At the r2SCAN+rVV10 level, Sn3S2Se2Te2 (P3m1, trigonal) (remark: without LO-TO splitting) shows a highest zone-center phonon of 299 cm⁻¹.
At the DFT-PBEsol level, Ba2SrNAs (P4/mmm) shows a bulk modulus of 45 GPa.
At the DFT (r2SCAN) level, MgZnO2 (P-4m2, tetragonal) ((001) biaxial strain, ε = -2%) shows a volume of 11.7 Å³ per atom.
According to DFT-PBEsol, Ti5MoN6 (P-62m, hexagonal) has a formation energy of -1.48 eV per atom.
According to WC, Mg2Au4Se3S5 (P1, triclinic) has a volume of 20.1 Å³ per atom.
At the DFT-PBEsol level, Sc3Hf2ZrIr6 (C2/m, monoclinic) shows a volume of 16.7 Å³ per atom.
At the DFT-PBEsol level, TiAuZn2 (P4/mmm, tetragonal) shows a resistivity times mean free path, ρλ (mean over directions) of 7.959 10⁻¹⁶ Ω m², a resistivity times mean free path, ρλ (in the basal plane) of 6.632 10⁻¹⁶ Ω m², a resistivity times mean free path, ρλ (along c) of 13.27 10⁻¹⁶ Ω m² and a Poisson's ratio (Hill average) of 0.357.
At the DFT (r2SCAN) level, TiTaGe (P4/nmm, tetragonal) shows a density of states within about 0.2 eV of the Fermi level of 0.520 states/eV per atom.
At the DFT (r2SCAN) level, K2PtP2 (Cmcm, orthorhombic) shows a volume of 26.5 Å³ per atom.
At the DFT (r2SCAN) level, Mg2Sc2MoWO8 (C2/m, monoclinic) (under 5 GPa pressure) (remark: not the ground state) shows a magnetic moment of 0.00 μB per atom.
According to WC, Ag5AuIn2 (I4/mmm, tetragonal) (remark: doubtful: it includes the strain energy of another functional's geometry) has a formation energy of -0.07 eV per atom.
According to HSE06+D3(BJ), HfZrS2Te2 (Cm, monoclinic) has a formation energy of -1.44 eV per atom.